Computed values

formula & space group & case & method & result \\
\hline
Zn$_2$SnO$_4$ & Imma & - & N12 & formation energy per atom -1.4 eV/atom \\
Ca$_4$AlGa$_3$O$_{10}$ & Fmm2 & - & MACE-MPA-0 (machine-learned potential) & formation energy per atom -2.7 eV/atom \\
RbMgP & P4/nmm & - & DFT (r2SCAN) & atomic volume 27 Å3/atom \\
BaSrCu$_3$O$_5$ & Amm2 & -1% biaxial strain in the (001) plane & AM05 & atomic volume 14 Å3/atom \\